Simulation summary

rhombohedral NbBSi2 in R3m by PBE (remark: doubtful: it includes the strain energy of another functional's geometry) → formation energy per atom 0.1 eV per atom
scheelite-type zirconium silicate by PBEsol → calculated largest energy gap near the Fermi level 4.243 eV, calculated energy gap between occupied and unoccupied states 4.243 eV [measured: ZrSiO4 (body-centred tetragonal, I41/amd): band gap 6.5 eV (approximate)]